According to rev-vdW-DF2, the band of the Si-O stretch of OH bonded to Si (mixed with the bend of OH bonded to Si; one mode per cell) at the reacting site after the step O-HfCl3* + H2O → O-HfCl2(OH)* + HCl (earlier: HfCl4 binds at O-H and loses Cl as HCl) on SiO2(101) (α-cristobalite, 4.9 single silanols/nm²) (1.6 nm² supercell) (remark: such values missed their lab check in r2SCAN+rVV10; the product may have lower forms) has a harmonic wavenumber of 905 cm-1.
According to PBEsol, the band of the antisymmetric deformation of SiH3 bonded to Si (2 modes per cell) at the reacting site after the step Si2H6(g) → Si2H5* + H* (at the two atoms of one dimer (bare Si and bare Si)) on otherwise H-covered Si(001)-2×1 (2.4 nm² cell) (remark: the product may have lower forms) has a harmonic wavenumber (intensity-weighted mean) of 882 cm-1.
At the r2SCAN+rVV10 level, the band of the rock of CH3 bonded to N (mixed with the antisymmetric deformation of CH3 bonded to N; the highest in wavenumber of 3 such; 2 modes per cell) at the reacting site after the step N-H* + SiMe2(NMe2)2 → N-SiMe(NMe2)2* + CH4 on (0001) surface of β-Si3N4 bearing 6.0 NH2 and 6.0 NH per square nanometer (1.5 nm² supercell) (remark: such values missed their lab check in r2SCAN+rVV10; the product may have lower forms) shows a harmonic wavenumber (intensity-weighted mean) of 1302 cm-1.
According to r2SCAN+rVV10, the band of the C-C stretch of CH bonded to two C (mixed with the antisymmetric deformation of CH3 bonded to C; the lower in wavenumber of 2 such; one mode per cell) at the reacting site after the step O-H* + Hf(MeCp)2Me(OMe) → O-Hf(MeCp)2(OMe)* + CH4 on hydroxylated α-Al2O3(0001), with 15.3 bridging OH per nm² (1.4 nm² cell) (remark: such values missed their lab check in r2SCAN+rVV10; the product may have lower forms) has a harmonic wavenumber of 1453 cm-1.
According to rev-vdW-DF2, the band of the torsion of OH bonded to Ga (mixed with the skeletal bend at NH bonded to three Ga; 6 modes per cell) on (10-10) surface of GaN with one OH group bonded to each outermost gallium and one hydrogen atom to each outermost nitrogen (1.0 nm² supercell) (remark: less sure, as it couples to atoms that were held) has a harmonic wavenumber (intensity-weighted mean) of 494 cm-1.